First-principles data

With optB88-vdW//rev-vdW-DF2, we obtain for iodine atom on ruthenium (0001) at a Me-amd precoverage of 3.1 per nm² (1.59 nm² cell, Me-amd: N,N'-dimethylacetamidinate) (remark: the same calculation in rev-vdW-DF2 missed its lab check on clean surfaces; the clean surface's cell may differ in width) a change in adsorption energy from the clean surface (positive if weaker) of 0.49 eV.